DFT results

Compound  Case  Theory  Remark  Result
melt-quenched amorphous InGaZnO4 (quench rate 3 K/ps)  O atom (bonded to 3 Ga; 2.60 Å from the defect) at interstitial H (charge -1; as a hydroxyl; nearest metals Ga at 2.4 Å, Ga at 2.5 Å, Zn at 2.5 Å, Ga at 2.8 Å and In at 2.8 Å)  LAK on r2SCAN geometries  such values missed their lab check; a learned potential made the glass; the structure isn't a minimum in HSE06; metals trap two of the electrons, and in HSE06 such forms are almost never as stable as charge +1; includes a lasting rearrangement of the glass  ¹⁷O C_Q 4.14 MHz
amorphous HfO2 with 6.7 OH per nm²  reaction C4H9S* + H* → BuSH at a full inhibitor layer of butanethiol (bound by BuSH + OH* → C4H9S* + H2O; 3.3 per nm²), 1.19 nm² cell  transition-state theory on HSE06-D3(BJ)//r2SCAN+rVV10  r2SCAN+rVV10 missed its lab check on layers' densities and losses; one patch of a glass that a learned potential made  Arrhenius activation energy for the forward reaction (250 °C) 0.96 eV; base-10 logarithm of the forward rate constant in s⁻¹ at 250 °C 3.4; log10 of the backward rate constant (s⁻¹) at 250 °C 12.6; Arrhenius-form activation energy for release of the gaseous product from the surface at 250 °C 1.45 eV; common logarithm of k_des in s⁻¹ for the volatile product at 250 °C 3.7
wurtzite AlN alloyed with Zn and Hf at 16.7% and 16.7% of the cation sites, respectively  0 GPa, Al32Zn8Hf8N48 quasirandom supercell, single configuration, one polar domain  GGA-PBEsol  the same calculation in r2SCAN+rVV10 missed its lab check  piezoelectric charge constant d33 14.8 pm/V; piezoelectric charge constant d31 -5.6 pm/V; piezoelectric charge constant d15 -3.7 pm/V; d33,f of a substrate-clamped film along the c axis 9.11 pm/V
dissociation of gas-phase CHClBr⁺ into CHBr⁺ and Cl  -  ωB97M-V//ωB97X-D3(BJ)  not checked against measurements  dissociation energy at 0 K 4.52 eV